DFT results

amorphous In-Ga-Zn oxide (In:Ga:Zn = 10:1:1), O atom (bonded to 3 In; 3.39 Å from the defect) at an O vacancy holding one H (charge -1; as H on metal; the missing O was bonded to 4 In; nearest metals In at 2.0 Å, In at 2.0 Å, In at 2.5 Å, In at 2.5 Å and Zn at 3.4 Å) by HSE06 on r2SCAN geometries (remark: such values missed their lab check; a learned potential made the glass; it may ionize in a larger cell; metals trap two of the electrons, and in HSE06 such forms are almost never as stable as charge +1) → ¹⁷O quadrupole coupling constant (C_Q) 5.03 MHz
a-InGaO (In:Ga = 2:1), O atom (bonded to 1 In and 2 Ga; 3.43 Å from the defect) at an O vacancy (charge 0; the missing O was bonded to 2 In and 1 Ga; nearest metals Ga at 1.7 Å, In at 1.9 Å, In at 2.4 Å, In at 3.0 Å and Ga at 3.1 Å) by HSE06 on r2SCAN geometries (remark: such values missed their lab check; a learned potential made the glass) → ¹⁷O quadrupole coupling constant (C_Q) 4.49 MHz
a-InZnO (In:Zn = 5:1), O atom (bonded to 4 In; to 3 In without the defect; 2.63 Å from the defect) at an O vacancy holding two H (charge 0; as two H on metals; the missing O was bonded to 3 In; nearest metals In at 2.0 Å, In at 2.1 Å, In at 2.2 Å, In at 3.3 Å and Zn at 3.3 Å) by HSE06 on r2SCAN geometries (remark: such values missed their lab check; a learned potential made the glass) → ¹⁷O quadrupole coupling constant (C_Q) 2.46 MHz
a-GaZnO (Ga:Zn = 2:1), O atom (bonded to 3 Ga; 2.66 Å from the defect) at an O vacancy holding one H (charge +1; as H on metal; the missing O was bonded to 2 Ga and 1 Zn; nearest metals Ga at 2.1 Å, Zn at 2.4 Å, Ga at 2.5 Å, Ga at 2.6 Å and Zn at 3.2 Å) by HSE06 on r2SCAN geometries (remark: such values missed their lab check; a learned potential made the glass) → ¹⁷O quadrupole coupling constant (C_Q) 6.34 MHz
a-GaZnO (Ga:Zn = 1:1), O atom (bonded to 2 Ga and 2 Zn; 3.57 Å from the defect) at an O vacancy holding two H (charge +2; as one H on metal and a hydroxyl; the missing O was bonded to 2 Ga and 1 Zn; nearest metals Ga at 1.5 Å, Zn at 2.4 Å, Ga at 2.5 Å, Zn at 3.1 Å and Zn at 3.3 Å) by LAK on r2SCAN geometries (remark: such values missed their lab check; a learned potential made the glass) → ¹⁷O quadrupole coupling constant (C_Q) 2.27 MHz
amorphous In-Ga-Zn-O (In:Ga:Zn = 3:1:1), O atom (bonded to 1 In, 1 Ga and 2 Zn; 2.57 Å from the defect) at an O vacancy with one H 3.6 Å away (charge -1; as H on metal; the missing O was bonded to 2 In and 1 Zn; the metals nearest to the vacant site are In at 1.6 Å, In at 2.1 Å, In at 2.2 Å, Zn at 2.6 Å and Zn at 3.1 Å) by HSE06 on r2SCAN geometries (remark: such values missed their lab check; a learned potential made the glass; it may ionize in a larger cell; metals trap two of the electrons, and in HSE06 such forms are almost never as stable as charge +1) → ¹⁷O quadrupole coupling constant (C_Q) -3.52 MHz
a-InGaO (In:Ga = 1:1), O atom (bonded to 1 In and 2 Ga; 3.82 Å from the defect) at an O vacancy (charge 0; the missing O was bonded to 1 In and 2 Ga; nearest metals Ga at 1.5 Å, Ga at 1.7 Å, In at 2.3 Å, In at 3.5 Å and In at 3.6 Å) by HSE06 on r2SCAN geometries (remark: such values missed their lab check; a learned potential made the glass) → ¹⁷O quadrupole coupling constant (C_Q) 4.49 MHz
amorphous In-Ga-Zn-O (In:Ga:Zn = 1:1:2), O atom (bonded to 4 Zn; 3.78 Å from the defect) at an O vacancy holding one H (charge +1; as H on metal; the missing O was bonded to 2 Ga and 1 Zn; nearest metals Ga at 1.8 Å, Zn at 2.2 Å, Ga at 2.9 Å, Zn at 3.1 Å and Zn at 3.2 Å) by HSE06 on r2SCAN geometries (remark: such values missed their lab check; a learned potential made the glass; includes a lasting rearrangement of the glass) → ¹⁷O quadrupole coupling constant (C_Q) -2.49 MHz
a-InGaO (In:Ga = 1:5), O atom (bonded to 3 Ga at 1.87 to 1.91 Å), quenched, defect-free, sample ID 3 by r²SCAN (remark: such values missed their lab check; a learned potential made the glass) → ¹⁷O quadrupole coupling constant (C_Q) 5.97 MHz, EFG tensor asymmetry 0.04
a-GaZnO (Ga:Zn = 5:1), O atom (bonded to 4 Ga; to 3 Ga without the defect; 3.95 Å from the defect) at an O vacancy holding one H (charge -1; as H on metal; the missing O was bonded to 3 Ga; nearest metals Ga at 1.9 Å, Ga at 2.0 Å, Ga at 2.5 Å, Ga at 2.9 Å and Zn at 3.0 Å) by LAK on r2SCAN geometries (remark: such values missed their lab check; a learned potential made the glass; metals trap two of the electrons; includes a lasting rearrangement of the glass; the sign means little, as η is near 1) → ¹⁷O quadrupole coupling constant (C_Q) -2.54 MHz
a-GaZnO (Ga:Zn = 1:2), O atom (bonded to 1 Ga and 3 Zn; 3.99 Å from the defect) (the lower in coupling of 2 such) at an O vacancy (charge +2; the missing O was bonded to 2 Ga and 1 Zn; nearest metals Zn at 2.8 Å, Ga at 2.9 Å, Ga at 3.0 Å, Zn at 3.0 Å and Ga at 3.3 Å) by r²SCAN (remark: such values missed their lab check; a learned potential made the glass; includes a lasting rearrangement of the glass) → ¹⁷O quadrupole coupling constant (C_Q) 2.18 MHz, EFG tensor asymmetry 0.75
a-InZnO (In:Zn = 1:5), O atom (bonded to 1 In and 3 Zn; 2.93 Å from the defect) at interstitial H (charge +1; as a hydroxyl; nearest metals Zn at 2.4 Å, Zn at 2.4 Å, Zn at 2.6 Å, Zn at 2.6 Å and In at 2.7 Å) by LAK on r2SCAN geometries (remark: such values missed their lab check; a learned potential made the glass) → ¹⁷O quadrupole coupling constant (C_Q) 1.09 MHz